[PBEsol on HSE06 geometries] monoclinic HfO2 (space group P21/c), Lu on Hf's site, charge +1, spin 1, about C1 symmetry, nucleus: O with 3 Hf at 2.04 to 2.17 Å, 2.72 Å from the atom with the most spin (remark: a lower, rearranged state exists): isotropic ¹⁷O hyperfine coupling a = -3.85 MHz, axial ¹⁷O hyperfine coupling b (A∥ = a + 2b) = -6.77 MHz, quadrupole coupling eQVzz/h of ¹⁷O = -1.30 MHz, net spin on the atom (in its Voronoi cell) = 0.099 electrons
[HSE06] α-Al2O3, Rh_Al defect, charge -2, spin 1, about C3 symmetry, nucleus: O with 3 Al at 1.76 to 1.88 Å and 1 Rh at 2.13 Å, 2.13 Å from the atom with the most spin, mean of 3 alike: isotropic ¹⁷O hyperfine coupling a = -23.4 MHz, axial ¹⁷O hyperfine coupling b (A∥ = a + 2b) = -4.83 MHz, quadrupole coupling eQVzz/h of ¹⁷O = 2.03 MHz, field-gradient asymmetry η = 0.69, net spin on the atom (in its Voronoi cell) = 0.053 electrons, net s spin on the atom (in its PAW sphere) = 0.005 electrons